Computed values

Ac6NpO12 (space group R-3)
functional: r²SCAN
site moments (Np): 1.05 μB

Pd7Bi (space group Fm-3m)
functional: r²SCAN
remark: metallic, and in good metals electrons carry most of the heat
bulk over shear modulus: 5.41
longitudinal sound speed: 4.06 km/s
transverse sound speed: 1.56 km/s
mean sound speed: 1.77 km/s
Debye temperature: 210 K
minimum lattice thermal conductivity: 0.63 W/(m K)

LiSrTa2O6F (space group Imma)
functional: r²SCAN
calculated least direct gap with spin-orbit coupling: 4.36 eV

Sm2Zn17 (space group R-3m)
functional: r²SCAN
reflectance (450 nm): 66 %
reflectance (550 nm): 58 %
reflectance (633 nm): 59 %
reflectance (650 nm): 59 %

PdPtF6 (space group P21/c)
functional: r2SCAN shifted to the HSE06 gap
refractive index at 589 nm (at 11° from a): 1.93
refractive index at 589 nm (at 44° from c): 1.95
refractive index at 589 nm (along b): 1.97

Mg4Pd3Cu (space group R-3m)
functional: r²SCAN
plasma frequency: 7.51 eV
rms Fermi velocity: 10.0 ×10⁵ m/s
resistivity times mean free path: 8.96 ×10⁻¹⁶ Ω m²
lowest plasma frequency: 7.20 eV
highest plasma frequency: 7.66 eV
resistivity times mean free path along best axis: 8.70 ×10⁻¹⁶ Ω m²

Ag2VSe4 (space group P-42m)
functional: r2SCAN+rVV10
electrons per atom (filled shells, Ag 4d): 9.7
band centre from the Fermi level (filled shells, Ag 4d): -4.12 eV
electrons per atom (filled shells, V 3d): 3.9
band centre from the Fermi level (filled shells, V 3d): -2.26 eV
electrons per atom (filled shells, Se 4p): 4.5
band centre from the Fermi level (filled shells, Se 4p): -2.50 eV

Tl2Sn2S5 (space group C2/c)
functional: r2SCAN+rVV10
calculated least direct gap with spin-orbit coupling: 1.68 eV
lab value: band gap = 1.17 eV

MgRh3In2 (space group P4/mmm)
functional: r²SCAN
electrons per atom (filled shells, Rh 4d): 8.6
band centre from the Fermi level (filled shells, Rh 4d): -2.17 eV
electrons per atom (filled shells, In 5s): 1.0
band centre from the Fermi level (filled shells, In 5s): -6.64 eV
electrons per atom (filled shells, In 5p): 2.1
band centre from the Fermi level (filled shells, In 5p): -3.85 eV

C8H9NO9Zn (space group P-1)
functional: r2SCAN+rVV10
elastic constant (C11): 39.9 GPa
elastic constant (C12): 15.8 GPa
elastic constant (C13): 15.6 GPa
elastic constant (C22): 58.2 GPa
elastic constant (C23): 22.3 GPa
elastic constant (C33): 55.0 GPa

RbTiIBr4 (space group C2/m)
functional: r2SCAN+rVV10
energy above hull: 82 meV/atom
cohesive energy: 3.28 eV/atom
density: 3.55 g/cm³
formation energy with spin-orbit coupling: -1.402 eV/atom

RbLa2Cl6 (space group C2/c)
functional: r2SCAN+rVV10
formation energy: -2.60 eV/atom

Rh8Sn (space group I4/mmm)
functional: r²SCAN
sizes of spin moments (with spin-orbit coupling, Rh): 0.35 μB
net spin moment (with spin-orbit coupling): 2.71 μB per formula unit

Ca2MgAl (space group Fm-3m)
functional: r²SCAN
interband ε2 (0.5 eV): 70
interband ε2 (0.75 eV): 37
interband ε2 (1 eV): 15
interband ε2 (1.25 eV): 7.9
interband ε2 (1.5 eV): 10
interband ε2 (2 eV): 20

Rh3S8 (space group P21/c)
functional: r²SCAN
states at the Fermi level per eV per atom of its element (Rh 4d): 0.70
states at the Fermi level per eV per atom of its element (S 3p): 0.17

CdC12N2H10Br2 (space group P-1)
functional: r2SCAN with spin–orbit coupling
valence spin splitting: 0.00 meV
valence spin splitting coefficient α: 0.00 eV Å
conduction spin splitting: 0.00 meV
conduction spin splitting coefficient α: 0.00 eV Å